DFT results

Compound & System & Theory & Remark & Result \\
\hline
(110) superlattice composed of the perovskites BaTiO$_3$ and BaSnO$_3$ & 3 and 1 cation planes in turn, stress-free, space group Pmm2, pseudocubic axes a ≤ b, single domain at 0 K and fixed strain & r2SCAN+rVV10 with PBEsol's Born charges and ε∞ & this method missed its lab check; the cell is polar, so this may be a frozen ferroelectric's response & average static dielectric constant 90.8; out-of-plane static dielectric constant 66.0; zero-frequency relative permittivity along a 126; static ε$_r$ along b 126; ε$_c$(0) 21.2 \\
tetragonal (P42/nmc) ZrO$_2$:Al with Al at a cation-site fraction of 12.5% and compensating V_O at an O-site fraction of 3.12% & epitaxial constraint: polar phase (111), biaxial strain -2%, orientation of lowest energy for this phase, 1 SQS, Zr$_{28}$Al$_4$O$_{62}$ & r2SCAN+rVV10 & this method missed its lab check; the tetragonal cell is distorted, and is tetragonal only on average & mean static dielectric constant at fixed strain 26.8; static permittivity normal to the film at fixed strain, with its fourfold axis at about 55° to the film's normal 26.9; smallest eigenvalue of the static ε$_r$ tensor at zero strain change 22.3; median principal value of the static relative permittivity tensor, constant strain 27.8; highest principal static k value at fixed strain 30.4 \\
P21/c monoclinic ZrO$_2$ with cation-site V (6.25%) and anion-site N (3.12%) & unstressed, disorder represented by a single Zr$_{30}$V$_2$O$_{62}$N$_2$ quasirandom cell & r2SCAN+rVV10 & - & mean static dielectric constant at fixed strain 20.6; smallest eigenvalue of the static ε$_r$ tensor at zero strain change 17.5; median principal value of the static relative permittivity tensor, constant strain 22.2; highest principal static k value at fixed strain 22.3 \\
8-formula-unit CaTiO$_3$ perovskite supercell with 4 La substituted for Ca and 4 Sc for Ti & single stress-free SQS, space group P1, pseudocubic axes a ≤ b ≤ c, single-domain response at 0 K and constant strain & LDA & the same calculation in r2SCAN+rVV10 missed its lab check; the perovskite cell's tilts and polarity may come from its cation order; functionals disagree over twofold along one direction; the cell is polar, so this may be a frozen ferroelectric's response; r2SCAN+rVV10 overestimates undoped CaTiO3's permittivity & average static dielectric constant 110; zero-frequency relative permittivity along a 150; static ε$_r$ along b 51.1; ε$_c$(0) 128 \\
BaZrO$_3$ perovskite with 2 Er on Zr sites and 1 oxygen vacancy per 8 f.u. & most stable configuration found, relaxed to zero stress, Pmm2, a$_{pc}$ ≤ b$_{pc}$ ≤ c$_{pc}$, single-domain at 0 K, fixed strain & PBEsol & the same calculation in r2SCAN+rVV10 missed its lab check; the cell is polar, so this may be a frozen ferroelectric's response & average static dielectric constant 43.9; zero-frequency relative permittivity along a 50.0; static ε$_r$ along b 41.5; ε$_c$(0) 40.1 \\
(111) superlattice composed of the perovskites CaTiO$_3$ and CaHfO$_3$ & repeat unit of 1 + 1 cation layers, cell fully relaxed in P21/c, pseudocubic a, b, c from shortest to longest, fixed-cell monodomain response at 0 K & PBEsol & the same calculation in r2SCAN+rVV10 missed its lab check; r2SCAN+rVV10 overestimates undoped CaTiO3's permittivity & average static dielectric constant 50.6; out-of-plane static dielectric constant 51.2; zero-frequency relative permittivity along a 56.6; static ε$_r$ along b 47.5; ε$_c$(0) 47.5 \\
Ho-doped polar orthorhombic Hf$_{0.5}$Zr$_{0.5}$O$_2$ (Pca2₁) with Ho on 12.5% of cation sites and charge-compensating vacancies on 3.12% of O sites & unstressed, disorder represented by a single Hf$_{14}$Zr$_{14}$Ho$_4$O$_{62}$ quasirandom cell & HSE06 & - & mean static dielectric constant at fixed strain 24.0; clamped static relative permittivity along a (long axis) 20.1; clamped static relative permittivity along b 23.9; static dielectric constant along the polar c axis at fixed strain 28.1 \\
TiO$_2$:Y,Li (rutile, 1 Y_Ti + 1 Li_i in 16 f.u.) & minimum-energy configuration among those tried, relaxed to σ = 0, SG P1, ideal rutile axes a ≤ b, one domain, 0 K, constant strain & r2SCAN+rVV10 with PBEsol's Born charges and ε∞ & this method missed its lab check; the rutile cell can't hold a distortion that may lower it; undoped rutile TiO2 comes out much too soft & average static dielectric constant 148; zero-frequency relative permittivity along a 117; static ε$_r$ along b 120; ε$_c$(0) 207 \\
Ba-doped polar orthorhombic HfO$_2$ (Pca2₁) with Ba on 6.25% of cation sites and charge-compensating vacancies on 3.12% of O sites & (111) film, 0% biaxial strain, one Hf$_{30}$Ba$_2$O$_{62}$ SQS & PBEsol & not checked against measurements & mean static dielectric constant at fixed strain 23.0; static dielectric constant perpendicular to the film plane at constant strain 23.8; average high-frequency dielectric constant ε$_∞$ 5.09; clamped static relative permittivity along a (long axis) 21.3; clamped static relative permittivity along b 23.4; static dielectric constant along the polar c axis at fixed strain 24.2 \\
S-substituted tetragonal Hf$_{0.5}$Zr$_{0.5}$O$_2$ (P42/nmc) with S on 1.56% of the anion sites & unstressed, disorder represented by a single Hf$_{16}$Zr$_{16}$O$_{63}$S quasirandom cell & HSE06 & the same calculation in r2SCAN+rVV10 missed its lab check; the tetragonal cell is distorted, and is tetragonal only on average; linear only in small fields; functionals disagree widely & mean static dielectric constant at fixed strain 30.1; smallest eigenvalue of the static ε$_r$ tensor at zero strain change 17.3; median principal value of the static relative permittivity tensor, constant strain 31.8; highest principal static k value at fixed strain 41.3 \\
tetragonal (P42/nmc) Hf$_{0.25}$Zr$_{0.75}$O$_2$:Ca with Ca at a cation-site fraction of 6.25% and compensating V_O at an O-site fraction of 3.12% & unstressed, disorder represented by a single Zr$_{23}$Hf$_7$Ca$_2$O$_{62}$ quasirandom cell & HSE06 & the same calculation in r2SCAN+rVV10 missed its lab check; the tetragonal cell is distorted, and is tetragonal only on average & mean static dielectric constant at fixed strain 35.3; smallest eigenvalue of the static ε$_r$ tensor at zero strain change 26.2; median principal value of the static relative permittivity tensor, constant strain 30.2; highest principal static k value at fixed strain 49.4 \\